Calculated properties

When a (1 1 0) slab of Ru2PtCuAl2 in P4/mmm (6.4 Å film) is calculated with vdW-DF-cx (remark: doubtful: it includes the strain energy of another functional's geometry), the specific surface energy is 2.34 J/m^2.
We ran DFT-HSE06 on RuMoV (101) in #129 (11.5 Å thick film) (remark: doubtful: it includes the strain energy of another functional's geometry) and found that its specific surface energy is 3.30 J/m^2.
We ran r2SCAN+SOC on SrSbS$_2$I (110) in #11 (16.8 Å thick film) (remark: doubtful: it includes the strain energy of another functional's geometry) and found that its specific surface energy is 0.14 J/m^2.
We ran MACE-MPA-0 (machine-learned potential) on AgPd$_4$O$_8$ (110) in #12 (15.6 Å thick film) and found that its specific surface energy is 0.74 J/m^2.
When Cu3Au-type Pt$_3$Mg (111) (11.3 Å thick film) is calculated with PET-MAD-S 1.6 (machine-learned potential), the specific surface energy is 1.58 J/m^2.
When the (10-10) surface of WRh5 in P-62m (4.1 Å film) is calculated with DFT-HSE06 (remark: doubtful: it includes the strain energy of another functional's geometry), the specific surface energy is 2.59 J/m^2.
When the (010) surface of CdZn4Te5 in Cm (6.5 Å film) is calculated with vdW-DF-cx (remark: doubtful: it includes the strain energy of another functional's geometry), the specific surface energy is 0.44 J/m^2.
We ran SevenNet-0 (machine-learned potential) on Rh$_6$Mg$_5$Si (010) in #65 (6.4 Å thick film) and found that its specific surface energy is 1.66 J/m^2.